Simulation summary

- gas-phase abstraction Cu(P(CH3)3)Cp + CH3 → Cu(P(CH2)(CH3)2)Cp + CH4: r2SCAN-D4//ωB97X-D3(BJ) (remark: the same calculation in ωB97M-V missed its lab check on activation energies) activation enthalpy at 298 K relative to the separated reactants on the doublet surface 35.3 kJ mol⁻¹
- gas-phase ligand exchange Cu(iPr-amd) + SiH(CH3)3 → CuH + Si(CH3)3(N(C(CH3)(NCH(CH3)2))(CH(CH3)2)), iPr-amd: N,N'-diisopropylacetamidinate: ωB97M-V//ωB97X-D3(BJ) (remark: not checked against measurements; the saddle lies below the separated products) enthalpy barrier at 298 K with respect to the free reactants on the singlet potential energy surface 7.6 kJ mol⁻¹
- homogeneous gas-phase protolytic reaction between Hf(CH3O)Cl3 and CH3OH producing Hf(CH3O)2Cl2 and HCl: CCSD(T)//ωB97X-D3(BJ) (remark: the same calculation in ωB97M-V missed its lab check on activation energies; the saddle lies below the separated products; its basis overbinds saddles with such heavy atoms, so the barrier is probably too low) enthalpy barrier at 298 K with respect to the free reactants on the singlet potential energy surface 1.9 kJ mol⁻¹
- the gas-phase protolysis Mo(NH2)2Cl3 + NH3 → Mo(NH2)3Cl2 + HCl: PBE0-D3(BJ)//ωB97X-D3(BJ) (remark: the same calculation in ωB97M-V missed its lab check on activation energies; the saddle lies below the separated products) activation enthalpy at 298 K relative to the separated reactants on the doublet surface -6.1 kJ mol⁻¹